DFT results

tetragonal VMn2Ge in P4/mmm (-1.2% (100) biaxial strain) was studied in OFR2, where its DOS within ~0.2 eV of EF equals 0.510 states/eV per atom, its mean Fermi velocity ⟨vF⟩ equals 2.620 10⁵ m/s, its spin polarization near the Fermi level equals -90.89 %, its maximum atom-resolved spin moment equals 0.788 μ_B, its strain energy equals 5.517 meV per atom and its avg. in-plane stress (+ = tension) equals -5.684 GPa.
tetragonal Ca2Pt2Pd2P3 in I-4m2 was studied in r²SCAN, where its DOS within ~0.2 eV of EF equals 0.374 states/eV per atom.
Within r²SCAN, tetragonal AgBi2PSe2 in I-4m2 is found to have a DOS within ~0.2 eV of EF of 0.236 states/eV per atom.
CaScSn6 in P4/mmm was studied in vdW-DF-C09, where its DOS within ~0.2 eV of EF equals 0.447 states/eV per atom.
rhombohedral arsenic in R-3m was studied in r²SCAN+D3(BJ), where its DOS within ~0.2 eV of EF equals 0.124 states/eV per atom.
Within r²SCAN, orthorhombic Ti5Si in Cmmm (under 5 GPa) is found to have a DOS within ~0.2 eV of EF of 0.989 states/eV per atom.
Within r²SCAN, tetragonal Ba3LaZn4 in P4/mmm is found to have a DOS within ~0.2 eV of EF of 0.793 states/eV per atom.
orthorhombic Hf4InSn in Cmmm was studied in r²SCAN+rVV10, where its DOS within ~0.2 eV of EF equals 0.431 states/eV per atom.